DFT results

[DFT-PBEsol] YCo2P2 [I4/mmm]: volume per atom = 13.4 A^3/atom